{"compound": "Mg at the Σ19 (116)[1-10] STGB in bcc Mo", "system": "solute swapped for a Mo atom 1.1 Å from the plane of the boundary, one per 0.61 nm² of boundary area", "method": "r²SCAN", "remark": "this method missed its lab check", "E_seg vs. substitutional solute in bulk Mo (E_seg < 0: segregation favored) [eV]": -0.15}